| compound | symmetry | case | method | result |
|---|---|---|---|---|
| Ni2.167Co0.833V2O8 | Cmce | random alloy | r2SCAN+U | mean separation between nearest-neighbor nickel and oxygen atoms 2.06 Å; mean separation between nearest-neighbor cobalt and oxygen atoms 2.08 Å |
| (La$_{0.75}$Bi$_{0.25}$)$_{2}$Sn$_{2}$O$_{7}$ | #227 | disordered solid solution | r2SCAN meta-GGA | mean separation between nearest-neighbor lanthanum and oxygen atoms 2.56 Å; mean separation between nearest-neighbor bismuth and oxygen atoms 2.58 Å |